Calculated properties

Crystal, Space group, Case, Functional, VBM depth below vacuum [eV]
(102) tetragonal TiZnN2 surface, I-42d, "TiZnN2 termination above TiZnN2, from the bulk band edges", HSE, 5.2
(11-20) rhombohedral InMg2SbO6 surface, R3, "O termination above O, O and Mg2InSb, from the bulk band edges", r²SCAN, 8.0
(100) monoclinic Sn2Hf3S8 surface, C2/m, "Sn termination above 4 S, from the bulk band edges", HSE, 5.2
CuInSeS, I212121, "(011) surface, ending in Cu over S, from the bulk band edges", HSE, 5.8
(001) tetragonal Zn2GeSiP4 surface, I-4, "a half layer of P termination above ZnGe, from the bulk band edges", HSE, 5.9
TiTa3O6, R-3, "(21-34) surface, ending in TiO2 (out of TiTa3O6) over TaO2 (out of TiTa3O6), TiTa2O4 (out of TiTa3O6), Ta3O4 (out of TiTa3O6) and TiTa3O6, from the bulk band edges", HSE, 4.1
(001) orthorhombic YLaSe3 surface, Pnma, "Y termination above Se, from the bulk band edges", HSE, 5.0
Rb2Ag(SCN)3, P21/c, "(010) surface, ending in Rb over N, from the bulk band edges", r²SCAN, 4.8
(110) tetragonal ordered Hg0.75Cd0.25S surface, I-42m, "Hg2S2 termination above HgCdS2, from the bulk band edges", HSE, 6.3
(100) emplectite CuBiS2 surface, -, "S termination above S and Bi2Cu2, from the bulk band edges", r²SCAN+rVV10, 4.2
(121) orthorhombic CrYS3 surface, Pnma, "3 S termination above S, from the bulk band edges", HSE, 6.6
(11-22) trigonal WPdBaO6 surface, P312, "O termination above 2 O, from the bulk band edges", HSE, 7.4
GaAlO3, Pna21, "(100) surface, ending in 3 O over 2 O, from the bulk band edges", r²SCAN, 7.8
Na2ZnCl4, Pnma, "(100) surface, ending in Na over 2 Cl, from the bulk band edges", r²SCAN, 7.2
(11-2) monoclinic SbSe2 surface, C2/m, "SbSe2 termination above SbSe2, from the bulk band edges", r²SCAN+rVV10, 5.3
(010) monoclinic Ag2PdN4O8 surface, P21/c, "Ag termination above O (out of NO2), O, NO (out of NO2), N, O and Pd, from the bulk band edges", r²SCAN, 5.2
(01-1) triclinic Ba2UO10P2 surface, P-1, "O termination above 2 O, from the bulk band edges", r²SCAN, 6.9
(114) tetragonal Al3CuP2Se2 surface, P-4m2, "Al3CuP2Se2 termination above Al3CuP2Se2, from the bulk band edges", r²SCAN, 5.1
(001) orthorhombic ordered CdTe0.75S0.25 surface, Pmm2, "a half layer of Cd termination above 2 Te, from the bulk band edges", HSE, 5.4
(110) orthorhombic Cd2MgSe2S surface, Cmc21, "MgCdSeS termination above MgCdSeS, from the bulk band edges", r²SCAN+rVV10, 6.3
(100) monoclinic Cr2P5O16 surface, P2/c, "a half layer of O termination above a half layer of O and O, from the bulk band edges", HSE, 9.2
(10-1) monoclinic In5Bi3S12 surface, C2/m, "S termination above S and In, from the bulk band edges", r²SCAN, 6.1
(10-11) trigonal Ga5MnLa3O14 surface, P321, "a half layer of Ga termination above 2 O, from the bulk band edges", HSE, 6.9
YAM (Al2Y4O9), -, "(001) surface plane, a half layer of O termination above O, Y, Y, O, O, Al, AlO3, Y, Y, O, O, O, O, Y, Y, AlO3, Al, O, O, Y, Y, O and 2 O, from the bulk band edges", HSE, 6.9